Computed values

(11-20)-oriented Al3GaPSb3 surface in R3m, rhombohedral, 6.4 Å thick film / DFT-PBEsol / electron work function: 5.03 eV
(0 0 1)-oriented RhTi surface in Cmcm, orthorhombic, 8.5 Å thick film / hybrid DFT (HSE06) / electron work function: 4.47 eV
(0 0 1)-oriented Bi2SnBa surface in Cmcm, orthorhombic, 9.0 Å thick film / DFT (r2SCAN) / electron work function: 4.00 eV
TaNb2Si2 in P4/mbm, (100) surface, 10.0 Å film / hybrid DFT (HSE06) / electron work function: 4.29 eV
(1 0 0)-oriented InTi3N surface in C2/m, monoclinic, 17.7 Å thick film / hybrid DFT (HSE06) / electron work function: 3.90 eV
(1 0 0)-oriented RuSrPF surface in P4/nmm, tetragonal, 8.0 Å thick film / r²SCAN+SOC / electron work function: 3.51 eV
LaRhGe in C2/m, (010) surface, 8.8 Å film / hybrid DFT (HSE06) / electron work function: 3.62 eV
(0 0 1)-oriented Sc2SbS surface in Pnma, orthorhombic, 13.1 Å thick film / DFT-PBEsol / electron work function: 2.36 eV